Calculated properties

compound, symmetry, case, method, remark, result
CaMgF4, C2/c, "neutral Ca vacancy, 24-atom cell", r2SCAN, -, total spin moment ms of the cell 2 μ_B; largest local magnetic moment (spin contribution) 0.489 μ_B
trigonal Hf2ZrS3Se3, #157, "2D sheet, 2 monolayers", rev-vdW-DF2, -, electron effective mass 0.42 m₀
monoclinic LaPtSn2, #11, "Zr_La center (15-fold site), substitution level 1/8", HSE06, -, ΔE_sub 1.80 eV
monoclinic Ta3Mo (100), #12, thickness t = 13.8 Å, r2SCAN, -, DOS within ~0.2 eV of EF 1.065 states/eV per atom
hexagonal Hf6ZrTi2, #191, -, PBEsol, without LO-TO splitting, top zone-centre optical mode 224 cm⁻¹
monoclinic Y6N5F (010), #12, thickness t = 5.2 Å, r2SCAN, -, DOS within ~0.2 eV of EF 0.679 states/eV per atom
Cd4HgS4Te, Cm, "(010) surface, 4.2 Å film", HSE06, -, calculated minimum direct band gap 2.792 eV
orthorhombic TaIr, #51, "Cr_Ir center (site 1 of 2), substitution level 1/12", OFR2, -, DOS within ~0.4 eV of EF 0.795 states/eV per atom
Mg2YPd4Al, R-3m, "(10-10) surface, 5.2 Å film", PBEsol, -, calculated Eg 0.00 eV
tetragonal BaSr5Mg4, #123, "V_Sr^{0} center (site 1 of 3), calculated in a cell of 40 atoms", TM, -, DOS within ~0.4 eV of EF 1.115 states/eV per atom
monoclinic Zr3Co2Ga4, #12, -, MACE-MPA-0 (machine-learned potential), -, formation energy -0.52 eV per atom
tetragonal MgCdHg2Te4, #111, "In_Cd center, substitution level 1/4", r2SCAN, -, a-axis length 6.588 Å; lattice parameter c 6.549 Å; average of the 4 shortest interatomic distances from the doping site 2.854 Å; relative change in mean atomic volume 1.496 %
Zr2AuAl2, P4/mbm, "(100) surface, 13.1 Å film", HSE06, -, E_vac − EF 3.81 eV
VPt2S4Te2, P-1, -, r2SCAN, -, DOS within ~0.4 eV of EF 0.349 states/eV per atom; spin polarization around the Fermi energy 49.48 %; largest local magnetic moment (spin contribution) 1.610 μ_B
Pd4Au7, P-1, -, SevenNet-l3i5 (machine-learned potential), -, B0 144 GPa
CuAuSn8, C222, -, PET-OMAD-S (machine-learned potential), -, average volume per atom 24.0 Å³/atom